DFT results

Within r²SCAN + Boltzmann transport with electron-phonon scattering, D022 NbAl₃ (remark: this method missed its lab check) is found to have a phonon-limited electrical resistivity along a at 295 K of 24.3 μΩ cm, a phonon-limited electrical resistivity along c at 295 K of 21.2 μΩ cm, a resistivity due to phonon scattering at T = 295 K (1/σ_avg, with σ averaged over directions) of 23.2 μΩ cm and an electron mean free path at 295 K, ρλ/ρph of 33.9 nm.
D023 Al3Zr (I4/mmm) (D023 structure) was studied in r²SCAN + Boltzmann transport (remark: this method missed its lab check), where its phonon-limited electrical resistivity along a at 295 K equals 8.35 μΩ cm, its phonon-limited electrical resistivity along c at 295 K equals 16.4 μΩ cm and its directionally averaged electron-phonon resistivity at 295 K equals 9.99 μΩ cm.
Cu3Au-type InZr₃ was studied in PBEsol + Boltzmann transport with electron-phonon scattering (remark: the same calculation in r2SCAN missed its lab check), where its ρph(295 K) equals 28.5 μΩ cm and its electron mean free path at 295 K, ρλ/ρph equals 5.13 nm.
YCo2Si2 (I4/mmm) was studied in r²SCAN + Boltzmann transport (remark: this method missed its lab check), where its phonon-limited electrical resistivity along a at 295 K equals 16.3 μΩ cm, its phonon-limited electrical resistivity along c at 295 K equals 7.89 μΩ cm and its directionally averaged electron-phonon resistivity at 295 K equals 12.0 μΩ cm.
Within r²SCAN + Boltzmann transport, lithium copper germanide (LiCu₂Ge) (Fm3̄m) (remark: this method missed its lab check) is found to have a ρph(295 K) of 7.06 μΩ cm, a ρph(373 K) of 9.08 μΩ cm and a ρph(673 K) of 16.7 μΩ cm.
antiperovskite InSc₃C (Pm3̄m) was studied in r²SCAN + Boltzmann transport with electron-phonon scattering (remark: this method missed its lab check; its Fermi surface is small, so slight doping could change this greatly), where its ρph(295 K) equals 27.4 μΩ cm and its electron mean free path at 295 K, ρλ/ρph equals 83.5 nm.
intermetallic Li₂RhAl (F4̄3m) was studied in r²SCAN+SOC + Boltzmann transport (remark: the same calculation in r2SCAN missed its lab check), where its ρph(295 K) equals 7.53 μΩ cm, its ρph(373 K) equals 9.89 μΩ cm and its ρph(673 K) equals 18.7 μΩ cm.
intermetallic LuRu (Pm3̄m) was studied in RPBE + Boltzmann transport (remark: the same calculation in r2SCAN missed its lab check), where its ρph(295 K) equals 9.64 μΩ cm, its ρph(373 K) equals 12.0 μΩ cm and its ρph(673 K) equals 19.7 μΩ cm.